First-principles data

We ran r2SCAN on V<sub>2</sub>ReMn [P4/mmm, #123] and found that its highest magnetic moment on any atom is 2.76 Bohr magnetons, its magnetisation μ<sub>0M</sub> is 0.07 T and its absolute spin polarisation at the Fermi level is 31 %.

When Cu<sub>4</sub>ZnFeGe<sub>2</sub>S<sub>8</sub> [Amm2, #38] is calculated with r2SCAN, the E<sub>f</sub> is -0.52 eV atom⁻¹.

We ran G₀W₀@r2SCAN, with spin-orbit coupling where it matters, averaged at 300 K, over all directions on α-GeTe and found that its mean G₀W₀ electron effective mass is 0.17 m_0.

When Fe<sub>2</sub>CoNi [Fm-3m, #225] is calculated with r2SCAN, the cell volume per atom is 11.4 Å³ per atom.

When the (0001) surface of LaBi2Te4I [R3m] is calculated with r2SCAN+rVV10, the γ<sub>surf</sub> is 0.15 J m⁻².

We ran r2SCAN on Zn<sub>2</sub>Ga<sub>3</sub>N<sub>4</sub> [Amm2, #38] and found that its density is 5.11 g/cm³ and its E<sub>coh</sub> per atom is 3.75 eV atom⁻¹.

We ran r2SCAN on TiNb<sub>4</sub>N<sub>10</sub> [P4/mmm, #123] and found that its K<sub>0</sub> is 163 GPa.

When NaTl<sub>2</sub>BiF<sub>6</sub> [C2/c, #15] (element: F) is calculated with r2SCAN, harmonic, the lowest Γ-point optical phonon frequency (r2SCAN, negative if imaginary) is 35 cm⁻¹, the highest Γ-point phonon frequency without LO-TO splitting (r2SCAN) is 439 cm⁻¹, the DFT (r2SCAN) frequency of the lowest-lying period-doubling lattice mode (imaginary taken as negative) is 20 cm⁻¹, the frequency of the most unstable phonon mode from r2SCAN (negative, or 0 if all modes are stable) is 0 cm⁻¹, the highest r2SCAN phonon frequency is 453 cm⁻¹ and the mode-averaged phonon frequency ω<sub>avg</sub> from the r2SCAN meta-GGA is 163 cm⁻¹.

When V<sub>4</sub>Be<sub>2</sub>C<sub>5</sub> [R-3m, #166] is calculated with r2SCAN (remark: the magnetic order is undecided), the highest magnetic moment on any atom is 0.37 Bohr magnetons, the magnetisation μ<sub>0M</sub> is 0.00 T, the absolute spin polarisation at the Fermi level is 0.00 % and the energy gain of the FM state over the most stable alternative spin configuration is -3 meV per magnetic atom.

We ran r2SCAN+rVV10 on Zn<sub>6</sub>GaAlSb<sub>4</sub>Te<sub>5</sub> [P2<sub>1</sub>, #4] and found that its density is 5.41 g/cm³, its decomposition energy ΔE<sub>d</sub> (compound minus competing phases) is 41 meV per atom and its E<sub>coh</sub> per atom is 2.72 eV atom⁻¹.

When ordered BeGe<sub>0.5</sub>Si<sub>0.5</sub>N<sub>2</sub> [I-42m, #121] is calculated with r2SCAN, the E<sub>f</sub> is -1.08 eV atom⁻¹.

We ran r2SCAN+U on the (11-1) surface of CoCrB2O6 [C2/c] and found that its ionization potential is 5.81 eV.

When SrN4 [I4/mmm] is calculated with r2SCAN, the E<sub>f</sub> is -0.33 eV atom⁻¹.

When Rh<sub>3</sub>Sn<sub>2</sub>Ge [P-6, #174] is calculated with r2SCAN, the density is 9.30 g/cm³, the decomposition energy ΔE<sub>d</sub> (compound minus competing phases) is 71 meV per atom, the E<sub>coh</sub> per atom is 4.91 eV atom⁻¹ and the total DOS at the Fermi energy is 0.28 per eV per atom.

We ran r2SCAN on the (100) surface of LiPd3H4 [Pm-3m] and found that its γ<sub>surf</sub> is 0.94 J m⁻².

We ran r2SCAN on the (102) face of TaSi<sub>2</sub> [I4/mmm, #139] and found that its γ<sub>surf</sub> is 2.12 J m⁻².

When Li<sub>2</sub>ZrS<sub>3</sub> [C2/m, #12] is calculated with HSE06, the calculated direct gap E<sub>g</sub>^dir is 2.36 eV and the calculated E<sub>gap</sub> with SO coupling is 2.28 eV.

When (PH<sub>4</sub>)Cl·3HF [P1, #1] is calculated with r2SCAN, static, by perturbation theory, the static Kurtz–Perry effective NLO coefficient d<sub>KP</sub> is 1.56 pm/V and the largest zero-frequency second-harmonic coefficient d for co-polarized fields is 2.74 pm/V.

We ran r2SCAN+rVV10 with the gap of HSE06, with independent particles on MgCd<sub>2</sub>GeTe<sub>2</sub>Se<sub>2</sub> [P3m1, #156] and found that its largest principal refractive index at 1550 nm is 3.26.

When ordered MnGa<sub>0.5</sub>Al<sub>0.5</sub>Si [P4mm, #99] is calculated with r2SCAN, the net spin moment is 0.00 Bohr magnetons per atom.

We ran r2SCAN on ScHfTe<sub>3</sub> [R-3, #148] and found that its root mean square Fermi velocity is 3.33 10⁵ m/s, its plasma frequency along the a axis is 2.23 eV, its b-axis plasma frequency is 2.23 eV and its c-axis plasma frequency is 1.65 eV.

We ran a thermal average over PBEsol's bands (fitted to HSE06's, with spin-orbit coupling) on ordered CdTe<sub>0.25</sub>Se<sub>0.25</sub>S<sub>0.5</sub> [I-42m, #121] and found that its valence-band conductivity effective mass based on HSE06 bands is 0.697 m_0.

When PdPtS<sub>3</sub> [P-1, #2] is calculated with r2SCAN+rVV10, the cell volume per atom is 20.8 Å³ per atom.

When ScTe [P6<sub>3</sub>/mmc, #194] is calculated with Ziman's formula (on r2SCAN's electron-phonon coupling, with PBEsol's spin-orbit correction), the phonon-limited TCR at 300 K (r2SCAN, including any SOC correction) is 0.357 % per K.

We ran r2SCAN on MoSi [P-6m2, #187] and found that its signed spin polarisation of the current (majority +, minority −) is 0.00 %, its smallest principal plasma frequency is 3.75 eV, its maximum plasma frequency over all directions is 4.11 eV, its resistivity–mean free path product is 16.3 10⁻¹⁶ Ω m², its product of bulk resistivity and mean free path along the most favourable axis is 13.4 10⁻¹⁶ Ω m² and its highest ρλ among the transport axes is 18.3 10⁻¹⁶ Ω m².

We ran r2SCAN+rVV10 on LiIrSn<sub>4</sub> [I4/mcm, #140] and found that its K<sub>0</sub> is 85 GPa.

When MgNiO2 [I41/amd] is calculated with r2SCAN+U, the cell volume per atom is 9.2 Å³ per atom.

We ran r2SCAN on the (0001) face of WRu<sub>3</sub> [P-6m2, #187] and found that its γ<sub>surf</sub> is 2.43 J m⁻².

When ordered In<sub>0.125</sub>Ga<sub>0.875</sub>N [Cm, #8] is calculated with HSE06, the a-axis lattice thermal conductivity at 300 K (BTE, HSE06) is 95.64 W/(m·K), the κ<sub>L</sub> along b at 300 K (BTE, HSE06) is 103.72 W/(m·K), the κ<sub>L</sub> along c at 300 K (HSE06, phonon BTE) is 96.86 W/(m·K), the phonon mean free path at 50% cumulative lattice thermal conductivity at 300 K (BTE, HSE06) is 535.9 nm, the directionally averaged lattice thermal conductivity κ<sub>L</sub> of the isotopically pure crystal at 300 K from the HSE06 phonon BTE is 113.64 W/(m·K) and the four-phonon scattering fraction for heat-carrying phonons at 300 K (BTE, HSE06) is 4.2 %.

We ran r2SCAN on the (21-31) surface of SrAu4Zn [P-6m2] and found that its γ<sub>surf</sub> is 0.81 J m⁻².

We ran r2SCAN+rVV10 on K<sub>2</sub>ThCl<sub>6</sub> [P-62m, #189] and found that its highest zone-centre vibrational wavenumber excluding the longitudinal-optical (LO) shift is 266 cm⁻¹, its absolute Raman efficiency of the dominant line at wavenumbers greater than 50 cm⁻¹ is 74.2 10⁻⁹ per cm and steradian, its fraction of the total integrated Raman intensity in the strongest peak is 37 % and its total Raman scattering efficiency above 50 cm⁻¹ (excluding LO modes) is 201.1 10⁻⁹ per cm and steradian.

We ran r2SCAN+rVV10 on the (11-23) face of TiSnCl<sub>6</sub> [R3, #146] and found that its γ<sub>surf</sub> is 0.23 J m⁻².